1. La$_2$NiGa$_{10}$ (I4/mmm, No. 139): vdW-DF3-opt1 density of states within about 0.4 eV of the Fermi level 0.286 states/eV per atom
2. BiSb$_3$Se$_4$Te$_2$ (Cm, No. 8): DFT-LDA (remark: doubtful: it includes the strain energy of another functional's geometry) formation energy -0.2 eV/atom
3. (11$\bar{2}$0) WCoNi$_2$Si$_5$ surface (P3m1, No. 156), 7.5 Å film: GGA-PBEsol density of states within about 0.2 eV of the Fermi level 0.492 states/eV per atom
4. (001) Ta$_2$Al surface (I4$_1$/amd, No. 141), 6.5 Å film: r2SCAN+SOC surface energy 2.2 J/m2
5. TiTaWRu (P4mm, No. 99), point defect V$_{\mathrm{W}}$[0], 32-atom cell: r²SCAN density of states within about 0.4 eV of the Fermi level 0.649 states/eV per atom
6. Ag$_5$PO$_4$Se (P4/nmm, No. 129), point defect Sb$_{\mathrm{P}}$, 1 in 4: HSE calculated widest gap near the Fermi level 1.155 eV, calculated gap between filled and empty levels 1.155 eV
7. ScTi$_2$Al$_4$ (I4/mmm, No. 139), point defect W$_{\mathrm{Ti}}$, 1 in 8: r2SCAN+SOC (remark: doubtful: it includes the strain energy of another functional's geometry) substitution energy 0.3 eV
8. ordered ZnS$_{0.6}$Se$_{0.4}$ (C2, No. 5): PET-MAD-S 1.6 (machine-learned potential) formation energy -1.0 eV/atom